First-principles data

[HSE06] hexagonal RbKNaP (space group P63mc): calculated band gap = 0.88 eV
[optB88-vdW] tetragonal CaZrIr2 (space group P4/mmm): calculated band gap = 0.00 eV
[HSE06] orthorhombic NbW (space group Cmmm): density of states within about 0.2 eV of the Fermi level = 0.617 states/eV per atom, mean Fermi velocity = 7.585 10⁵ m/s
[PET-OMAD-S (machine-learned potential)] orthorhombic HfSnO4 (space group Pmn21): volume = 10.2 Å³/atom
[r2SCAN] rhombohedral BaSrAsI (space group R3m): calculated band gap = 1.70 eV
[HSE06] trigonal Sn2GeC9 (space group P3m1) (remark: without LO-TO splitting): highest zone-center phonon = 1215 cm-1
[HSE06] tetragonal Sc2GaAlN4 (space group P4/mmm), (001) biaxial strain, ε = +2.4%: strain normal to the (001) plane = -1.654 %
[PET-OMat-S (machine-learned potential)] rhombohedral Cd2HgZnS4 (space group R3m), uniaxial strain ∥ [1-100]: +3%, transverse dimensions constant: energy relative to the unstrained cell = 5.561 meV/atom, uniaxial stress, positive in tension = 2.342 GPa
[HSE06] orthorhombic calcium orthostannate (Ca2SnO4) (space group Cmce): density = 4.606 g/cm³, mean distance to the nearest neighbour = 2.092 Å, lattice constant a = 5.619 Å, lattice constant b = 11.77 Å, lattice constant c = 5.732 Å, mean distance from the Ca site to its 8 nearest neighbours = 2.632 Å
[HSE06] Ga2AlPSb2 (space group Imm2): electron effective mass = 0.26 m_e
[HSE06] orthorhombic TaTiSi4 (space group Amm2), constrained to the ZrTiSi4 lattice: density of states within about 0.2 eV of the Fermi level = 0.404 states/eV per atom
[TPSSh] hexagonal TlGaSSe (space group P63mc) (remark: doubtful): calculated smallest direct gap = 0.286 eV